Calculated properties

NiSi (MnP prototype), (011) twin boundary, N interstitial, most stable site, one solute atom per 0.66 nm² by DFT-r2SCAN → Bader partial charge of the N impurity atom -2.28 e, Voronoi polyhedral volume of the N solute atom 9.9 Å³